When a surface Hf atom (bonded to 6 O; 1.7 Å below the adsorbate-free surface's top heavy atom) beside reacted Hf(NMe2)4 (turned into C8H25HfN4 (with H from the slab, on N and O)) on monoclinic HfO2(001) after amination, with bridge-bonded NH2 at 3.8 nm⁻² and bridge-bonded OH at 3.8 nm⁻² (coverage 0.95 per nm²) is calculated with PBEsol ΔSCF on r2SCAN+rVV10 geometries (remark: its lab check passed, but had no case like this; the surface is metastable, as it has a lower form; its calibration, in a metal, may not carry over; other products may be lower; less sure for a transition metal in a compound), the core-level Hf 4f7/2 binding energy (from the vacuum level of the adsorbate-free surface, calibrated to one measured line) is 19.99 eV.